First-principles data

When the reaction SnH4(g) → SnH3* + H* (dissociative adsorption) at two top atoms that surface each other across a trough (bare Si and bare Si) on H-terminated Si(110) except at the reaction site (1.25 nm² cell) is calculated with RPBE//r2SCAN+rVV10 (remark: not checked against measurements), the adsorption energy before reaction (negative if bound) is 0.14 eV and the reaction energy relative to the separated reactants is -2.11 eV.